Computed values

According to r2SCAN, the (010) facet of MnCaF6 (space group #12) (11.4 Å thick film) has a calculated Eg of 2.22 eV.

At the HSE06+D3(BJ) level, Ta2CSe2 (space group #12) shows a density of states within about 0.4 eV of the Fermi energy of 0.164 states/eV per atom.

At the PET-OMat-S (machine-learned potential) level, substitutional Sc on the Lu site (Sc_Lu) in Co3LuB2 (space group #191) (1-in-6 replacement) shows a substitution energy E_sub of -0.01 eV.

According to GW (G0W0@r2SCAN), Ca2AsH (space group #129) has a calculated Eg of 1.89 eV.

At the rMS-RPBEl level, the (10-10) facet of GaCu3Au3 (space group #176) (12.5 Å thick film) shows a WF of 4.62 eV.

At the PBEsol level, a neutral vacant Hg site (Va_Hg) in CdHg2Ti (space group #123) (supercell of 32 atoms) shows a density of states within about 0.4 eV of the Fermi energy of 0.878 states/eV per atom, a spin polarization ratio near the Fermi energy of -0.47 %, a cell spin magnetic moment of 5.687 μ_B and a maximum local spin moment of 0.593 μ_B.

According to MACE-MPA-0 (machine-learned potential), In3AgPt2Y3 (space group #189) has an enthalpy of formation of -0.84 eV/atom.

At the HSE06 level, substitutional Gd on the La site (Gd_La) in Y5LaN6 (space group #12) (1-in-4 replacement) shows a calculated largest spacing between adjacent energy levels near the Fermi level of 0.998 eV, a calculated electronic gap between occupied and empty levels of 0.998 eV, a cell spin magnetic moment of 7 μ_B and a maximum local spin moment of 6.970 μ_B.

According to HISS, the (001) surface of TaPt8 (space group I4/mmm) (7.8 Å film) has a calculated Eg of 0.00 eV.

According to PBEsol, the (100) facet of YLa2Mg (space group #12) (5.2 Å thick film) has a density of states within about 0.2 eV of the Fermi energy of 1.709 states/eV per atom.

According to r2SCAN, a neutral vacant C site (Va_C) in HfSrB2C2 (space group #164) (supercell size: 24 atoms, reference: pure elements) has a formation energy of 3.16 eV.

According to HSE06, PbZnSe2 (space group #123) has a volume of 24.6 Å^3/atom.

According to PBEsol, Ga2CuEu (space group #63) has a magnetization M of 1.73 μ_B/atom.

At the PBEsol level, substitutional Ge on the Ga site (Ge_Ga) in Ga6Ti10C (space group #162) (1-in-18 replacement) shows a density of states within about 0.4 eV of the Fermi energy of 0.909 states/eV per atom.

At the HISS level, Zn3Cd2STe4 (space group #160) shows a calculated Eg of 1.37 eV.

At the HSE06 level, Ru5Nb2Ti3 (space group #10) shows a density of states within about 0.2 eV of the Fermi energy of 0.415 states/eV per atom.